Formula, System, Theory, Remark, s-channel spin population in the atom's projector augmented-wave sphere [electrons], on-site p spin magnetisation within the PAW radius [electrons], l = 2 spin population in the atom's PAW augmentation sphere [electrons]
amorphous-phase InGaZnO4, "In atom (neighbours O at 2.11, 2.16, 2.16, 2.18 and 2.27 Å; nearest metal Zn at 3.05 Å; 2.26 Å from the defect) at an O vacancy (charge +1; the missing O was bonded to 3 In and 1 Ga; nearest metals In at 2.1 Å, In at 2.3 Å, Ga at 2.3 Å, In at 2.5 Å and Ga at 3.4 Å)", HSE06 on r2SCAN geometries, a learned potential made the glass; it may ionize in a larger cell; this form is never the stable one in HSE06, 0.033, 0.012, 0.004